Calculations on the reaction MoO2(acac)2* → MoO(acac)2* + O* on Mo(321) precovered with 5.4 CO per nm² (1.67 nm² cell, acac: acetylacetonate) with RPBE//rev-vdW-DF2 (remark: the surface itself rearranges; the layer rearranges into a higher form than its reference, and a lower one may exist; the clean surface was searched harder than the layer; it binds differently on the clean surface) yield a change in apparent activation energy relative to the clean surface, both measured from the gas phase of 2.14 eV. With optB88-vdW//rev-vdW-DF2, we obtain for the reaction Rh(EtCp)(CO)2* + O* → Rh(EtCp)(CO)* + CO2* on Rh(111) precovered with 7.6 O per nm² (1.57 nm² cell) (remark: the same calculation in rev-vdW-DF2 missed its lab check on clean surfaces' barriers; the layer has a lower arrangement that the search missed; the layer rearranges into a higher form than its reference, and a lower one may exist; the search may have missed a lower arrangement of the layer; the clean surface's cell may differ in width) a change in apparent activation energy relative to the clean surface, both measured from the gas phase of 1.40 eV. Calculations on the reaction Ir(cod)(Cp)* → Ir(Cp)* + cod* on Ir(211) precovered with 5.5 H per nm² (1.82 nm² cell, cod: 1,5-cyclooctadiene) with rev-vdW-DF2 (remark: this method missed its lab check on clean surfaces' barriers; the barrier may be far too high, as the path may not begin at the reactant's lowest pose; the clean surface was searched harder than the layer; DFT didn't follow the whole path; the clean surface's value is doubtful) yield a change in apparent activation energy relative to the clean surface, both measured from the gas phase of -1.45 eV. Calculations on the reaction Cu(P(CH3)3)(acac)* → Cu(P(CH3)3)* + acac* on Al-terminated θ-CuAl2(001) precovered with 16.4 H per nm² (1.83 nm² cell, acac: acetylacetonate) with rev-vdW-DF2 (remark: this method missed its lab check on clean surfaces' barriers; the surface itself rearranges; the layer rearranges into a higher form than its reference, and a lower one may exist; may include a further rebuilding of the surface; the clean surface's value is doubtful; further bonds break past the saddle) yield a change in apparent activation energy relative to the clean surface, both measured from the gas phase of 1.63 eV. Calculations on SiCl₄* → SiCl₃* + Cl* on the Si-terminated tetragonal WSi₂(112) surface with 4.8 CH₃/nm² preadsorbed (1.24 nm² cell) with rev-vdW-DF2 (remark: this method missed its lab check on clean surfaces' barriers; only an estimate, as no saddle converged; the clean surface's value is doubtful; it binds differently on the clean surface) yield a change in apparent activation energy relative to the clean surface, both measured from the gas phase of 1.39 eV. With optB88-vdW//rev-vdW-DF2, we obtain for the decomposition of SiH₄* to SiH₃* + H* over silicon-terminated TaSi₂(101̄2) with preadsorbed bromine (7.9 atoms/nm²) (1.53 nm² cell) (remark: the same calculation in rev-vdW-DF2 missed its lab check on clean surfaces' barriers; the layer has a lower arrangement that the search missed; the surface itself rearranges; the layer rearranges into a higher form than its reference, and a lower one may exist; may include a further rebuilding of the surface; getting through the layer probably has a higher barrier; it binds differently on the clean surface) a change in apparent activation energy relative to the clean surface, both measured from the gas phase of 1.88 eV. Calculations on the reaction SiH2Cl2* → SiH2Cl* + Cl* on Ni/Si-terminated NiSi(111) precovered with 2.6 PF3 per nm² (1.16 nm² cell) with RPBE//rev-vdW-DF2 (remark: the saddle is mainly another motion than the bond's breaking; the clean surface's value is doubtful) yield a change in apparent activation energy relative to the clean surface, both measured from the gas phase of 0.64 eV. Calculations on the splitting of adsorbed CO₂ into adsorbed CO and one O adatom on the Si-terminated (112) face of tetragonal MoSi₂ precovered with oxygen at an areal density of 7.3 atoms/nm² (1.24 nm² cell) with r2SCAN+rVV10//rev-vdW-DF2 (remark: the same calculation in rev-vdW-DF2 missed its lab check on clean surfaces' barriers; the layer has a lower arrangement that the search missed; the surface itself rearranges; counts from the reactant's rearranged layer; the top may be too high, as its layer is in a higher form than the reactant's; may include a further rebuilding of the surface; only an estimate, as no saddle converged) yield a change in apparent activation energy relative to the clean surface, both measured from the gas phase of 0.28 eV.